Computed values

| Crystal | Symmetry | Case | Functional | Volume [Å³/atom] |
|---|---|---|---|---|
| Hf5RhRu4 | #123 | +1% biaxial strain in the (001) plane | r2SCAN | 17.1 |
| Cs2Rb2KCuSb2 | #166 | - | r2SCAN | 41.2 |
| Ni8AgAu3 | #187 | - | PBEsol | 12.8 |
| CrAlF6 | #123 | P4/mmm order with 33% unlike pairs | PBEsol | 12.8 |